Computed values

According to r2SCAN+rVV10, a surface O atom (bonded to 5 Al; 2.2 Å below the adsorbate-free surface's top heavy atom; one of 2 alike) beside intact adsorbed MgCp2 on bare alpha-Al2O3 (0001) (adsorbed at an areal density of 0.73/nm²) (remark: partly dissociated, with a bond stretched by over 18%) has a shortest O–Al bond length of 1.87 Å and a largest bond length d(O–Al) of 2.16 Å.